First-principles data

AgZrZn2 (P4/mmm) was studied in SOGGA (remark: without LO-TO splitting), where its highest zone-center phonon frequency equals 204 cm-1.

K4OBrI (I4mm) was studied in MACE-MPA-0 (machine-learned potential), where its elastic constant C44 equals 3.87 GPa, its Poisson's ratio (Hill average) equals 0.298, its longitudinal speed of sound in a polycrystal equals 2.968 km/s, its transverse speed of sound in a polycrystal equals 1.591 km/s and its elastic Debye temperature equals 163.1 K.

Mg2NiAu (Fm-3m) was studied in EAM (force field), where its elastic constant C11 equals 74.91 GPa, its elastic constant C12 equals 95.94 GPa and its elastic constant C44 equals 56.55 GPa.

Within HSEsol, TiNb2MoN4 (P3m1) is found to have a volume of 10.0 Å³/atom.

Ni3N (nickel nitride) (P-6m2) was studied in r2SCAN (remark: without LO-TO splitting), where its highest zone-center phonon frequency equals 533 cm-1.

ScZr2MgN (P4/mmm) was studied in HSE06, where its bulk modulus equals 124 GPa.

Within DD-PBE0, SrO (strontia) (P63/mmc) (lattice fixed to that of BaO) is found to have a calculated smallest direct gap of 4.338 eV. In the lab, unstrained SrO (NaCl structure, Fm-3m) shows a smallest direct gap of 5.79 eV (2 K, at X).

Li4OI2 (I4/mmm) (lattice fixed to that of Li4OBr2) was studied in r2SCAN, where its lowest optical phonon at the zone centre (negative if imaginary) equals 90.14 cm⁻¹, its mean electronic relative permittivity equals 4.301, its long-wavelength refractive index (mean over directions) equals 2.074 and its birefringence (extraordinary less ordinary index) equals -0.002.

Within r2SCAN, ordered In0.5Ga0.5S (P21/m) (ε_biax = +0.8% in the (010) plane) is found to have a volume of 28.7 Å³/atom.

WMo2 (Fmmm) was studied in PBEsol, where its transverse speed of sound in a polycrystal equals 3.202 km/s and its elastic Debye temperature equals 427.0 K.

Within PBEsol, Ca2Zn3CdSe2Te4 (C2) is found to have a lowest optical phonon at the zone centre (negative if imaginary) of 28.41 cm⁻¹.

Ca2PtSe (P4/mmm) was studied in HSE06 (remark: doubtful: it includes the strain energy of another functional's geometry), where its formation energy equals -1.40 eV/atom.